Calculated properties

Q: What does transition-state theory on rev-vdW-DF2//r²SCAN+rVV10 give for the reaction Mo(cht)(CO)3 → C10H7MoO3* + H* (by C-H scission; Mo(cht)(CO)3 = tricarbonyl(cycloheptatriene)molybdenum) at a full inhibitor layer of 3-hexyne (bound by hexyne → C6H9* + ½ H2; 3.4 per nm²) on clean W(110) surface (A = 1.48 nm², P = 10 Pa) (remark: not checked against measurements; assumes that the H is carried off; from a constrained structure, not a true saddle; the top may be a constrained point on the way into the layer; with estimated vibrations)?
A: The log10(r_net / s⁻¹) per site at 150 °C, competing reactions neglected is -39.3, the log10(r_net / s⁻¹) per site at 250 °C, competing reactions neglected is -32.6 and the log10(r_net / s⁻¹) per site at 350 °C, competing reactions neglected is -28.1.

Task: estimate the transition-state theory on rev-vdW-DF2//r²SCAN+rVV10 result for the reaction Mo(CO)3(cht·H)* + H2 → MoH(CO)3* + cht·H2 on amorphous SiO2 with 4.1 OH per nm², carrying the product of O-H* + Mo(cht)(CO)3 → O-Mo(CO)3(cht·H)* (A = 1.45 nm², P = 10 Pa) (remark: not checked against measurements; one patch of a glass that a learned potential made; the slab has a lower form).
Answer: log10(r_net / s⁻¹) per site at 150 °C, competing reactions neglected -10.6, log10(r_net / s⁻¹) per site at 250 °C, competing reactions neglected -8.1, log10(r_net / s⁻¹) per site at 350 °C, competing reactions neglected -6.5 and log10(r_net / s⁻¹) per site at 450 °C, competing reactions neglected -5.3

Q: What does transition-state theory on rev-vdW-DF2//r²SCAN+rVV10 give for the reaction N-H* + HfCl4 → N-HfCl3* + HCl at a full inhibitor layer of dichlorodimethylsilane (bound by SiMe2Cl2 + H* → SiC2H6Cl* + HCl; 2.6 per nm²) on amorphous Si3N4 with 4.3 NH2 and 4.3 NH per nm² (1.16 nm² cell, gas at 10 Pa) (remark: not checked against measurements; its edge-sharing tetrahedra may be unusually reactive; one patch of a glass that a learned potential made; the slab has a lower form; with estimated vibrations)?
A: The log10(r_net / s⁻¹) per site at 150 °C, competing reactions neglected is -13.1, the log10(r_net / s⁻¹) per site at 250 °C, competing reactions neglected is -11.1 and the log10(r_net / s⁻¹) per site at 350 °C, competing reactions neglected is -9.7.

Q: What does transition-state theory on rev-vdW-DF2//r²SCAN+rVV10 give for the reaction RuCp2 → Ru(C5H5)* + C5H5* (RuCp2 = bis(cyclopentadienyl)ruthenium) on (0001)-oriented Ru with a (2×2) superstructure of hcp-bound O (one O per four surface Ru atoms) (A = 1.01 nm², P = 10 Pa) (remark: this method missed its lab check on sticking probabilities; the product can fall back, so it assumes a further step that takes 1 s; the saddle covers only part of the step; with estimated vibrations)?
A: The log10(r_net / s⁻¹) per site at 150 °C, competing reactions neglected is 0.5, the log10(r_net / s⁻¹) per site at 250 °C, competing reactions neglected is -1.0, the log10(r_net / s⁻¹) per site at 350 °C, competing reactions neglected is -2.9 and the log10(r_net / s⁻¹) per site at 450 °C, competing reactions neglected is -4.3.

Task: estimate the transition-state theory on optB88-vdW//r²SCAN+rVV10 result for the reaction [C6H5N]H* + Hf(NEtMe)4 → [C6H5N]Hf(NEtMe)3* + HNEtMe (Hf(NEtMe)4 = tetrakis(ethylmethylamido)hafnium) at a full inhibitor layer of aniline (bound by aniline + OH* → C6H6N* + H2O; 4.2 per nm²), less one molecule per cell, on amorphous HfO2 with 6.7 OH per nm² (1.19 nm² cell, gas at 10 Pa) (remark: not checked against measurements; crowded by its periodic images; one patch of a glass that a learned potential made; with estimated vibrations).
Answer: log10(r_net / s⁻¹) per site at 150 °C, competing reactions neglected -2.9, log10(r_net / s⁻¹) per site at 250 °C, competing reactions neglected -3.1 and log10(r_net / s⁻¹) per site at 350 °C, competing reactions neglected -3.2

Q: What does transition-state theory on optB88-vdW//r²SCAN+rVV10 give for the reaction Hhfac → hfac* + H* (by O-H scission, with the H going to the surface's N; Hhfac = hexafluoroacetylacetone (enol)) on clean TiN(100) (A = 1.16 nm², P = 10 Pa) (remark: r2SCAN+rVV10 missed its lab check on sticking probabilities; the product can fall back, so it assumes a further step that takes 1 s)?
A: The log10(r_net / s⁻¹) per site at 150 °C, competing reactions neglected is -5.8, the log10(r_net / s⁻¹) per site at 250 °C, competing reactions neglected is -4.9, the log10(r_net / s⁻¹) per site at 350 °C, competing reactions neglected is -4.3 and the log10(r_net / s⁻¹) per site at 450 °C, competing reactions neglected is -3.8.

Task: estimate the transition-state theory on r²SCAN+rVV10 result for the reaction Mo(cht)(CO)3 → Mo(cht)(CO)2* + CO* (Mo(cht)(CO)3 = tricarbonyl(cycloheptatriene)molybdenum) at a full inhibitor layer of butylphosphonic acid (bound by BuPO3H2 → PC4H10O3* + ½ H2; 5.9 per nm²) on clean Mo(110) surface (A = 1.54 nm², P = 10 Pa) (remark: not checked against measurements; a structure isn't fully relaxed; a surface atom is drawn up, over an unknown barrier; from a constrained structure, not a true saddle; the final products' energy is unknown; with estimated vibrations).
Answer: log10(r_net / s⁻¹) per site at 150 °C, competing reactions neglected -71.1, log10(r_net / s⁻¹) per site at 250 °C, competing reactions neglected -58.4 and log10(r_net / s⁻¹) per site at 350 °C, competing reactions neglected -49.7

Task: estimate the transition-state theory on r²SCAN+rVV10 result for the reaction O-H* + WF6 → O-WF5* + HF at a full inhibitor layer of acetic acid (bound by AcOH + OH* → C2H3O2* + H2O; 5.4 per nm²) on amorphous Al2O3 film surface with an areal OH density of 7.2/nm² (A = 1.11 nm², P = 10 Pa) (remark: not checked against measurements; an unconfirmed saddle; one patch of a glass that a learned potential made; the reference layer relaxed to a lower form; the slab has a lower form; with estimated vibrations).
Answer: log10(r_net / s⁻¹) per site at 250 °C, competing reactions neglected -19.8, log10(r_net / s⁻¹) per site at 400 °C, competing reactions neglected -15.5 and log10(r_net / s⁻¹) per site at 550 °C, competing reactions neglected -12.8